According to SG4, RbKSe6 (No. 12) has a V/N of 31 A^3/atom.
According to B1WC, ScAl4As5 (I-4) has a computed Eg of 2.5 eV.
According to AK13, In2GaAlSb4 (No. 160) has a computed Eg^dir of 0.348 eV.
At the DFT-PBEsol level, KLi2VSe4 (No. 121) shows an enthalpy of formation of -0.9 eV per atom.
According to PET-OMat-S (machine-learned potential), Cr2Mn3Al (No. 123) (remark: without LO-TO splitting) has a highest optical phonon frequency at Γ of 372 cm^-1.
At the DFT-r2SCAN level, LN-type ZnTiO3 ((0001) biaxial strain, ε = +3%) shows a static εr of 46. In the lab, unstrained ZnTiO3 (R-3) shows a static permittivity of 19 (ceramic, at 10 GHz).
At the DFT-PBEsol level, Na2Al2S3Se (No. 5) shows an isotropic shear modulus μ (Hill approximation) of 11.15 GPa, a polycrystalline Young's modulus (Hill) of 30.17 GPa, an isotropic Poisson ratio (VRH) of 0.353, a polycrystalline longitudinal sound velocity of 4.450 km/s and an isotropic aggregate VS of 2.123 km/s.
At the DFT-PBEsol level, LiAlI4 (No. 82) (remark: doubtful: it relaxed to a cell whose proportions differ from the given one's by over 8%) shows an average high-frequency dielectric constant of 3.610, a directionally averaged long-wavelength refractive index of 1.900 and an optical anisotropy Δn (ne − no) of 0.032.
At the MACE-MPA-0 (machine-learned potential) level, NaLi2Se9 (No. 44) shows a minimum optical phonon frequency ω_min at the Γ point (imaginary modes negative) of -31.87 cm^-1.
At the PBEsol+DMFT level, ScRhPtAu (Pmmm) shows a computed Eg of 0.0 eV.
At the optB86b-vdW level, Cu2CdSiSTe2Se (No. 8) shows a computed Eg of 0.3 eV.
At the DFT-PBEsol level, TaSiAs (No. 129) (remark: doubtful: the k-mesh, or the interpolation on it, may be too coarse) shows a direction-averaged Drude plasma frequency of 2.625 eV, an ωp (basal plane) of 2.372 eV, a c-axis Drude plasma frequency of 3.068 eV, a product of resistivity and electron mean free path, averaged over directions of 34.32 10⁻¹⁶ Ω m², an in-plane ρλ product of 37.71 10⁻¹⁶ Ω m² and a c-axis resistivity scaling figure of merit (ρ0λ) of 29.09 10⁻¹⁶ Ω m².
At the MS2 level, Cd2Hg2SeTe3 (No. 25) (remark: doubtful: it includes the strain energy of another functional's geometry) shows an enthalpy of formation of -0.3 eV per atom.
At the HISS level, HfMoGe (No. 62) ((010) biaxial strain, ε = +1%) shows a V/N of 17 A^3/atom.
According to DFT-HSE06, Mg2BiN (R-3m) has a density of states within about 0.2 eV of the Fermi energy of 0.087 states/eV per atom.
According to r2SCAN+D3(BJ)-ATM, thortveitite (Sc2Si2O7) (C2/m) (+3% biaxial strain in the (100) plane, other dimensions held) has an E_strained − E_unstrained of 23.38 meV atom⁻¹ and an average in-plane normal stress (+ tensile, − compressive) of 10.37 GPa.